Simulation summary

amorphous In-Zn oxide (In:Zn = 1:5), Zn atom (bonded to 4 O at 1.94 to 2.03 Å), defect-free, quenched sample 3 by r2SCAN with semicore states (remark: such values missed their lab check; a learned potential made the glass) → electric quadrupole interaction constant C_Q(⁶⁷Zn) 11.0 MHz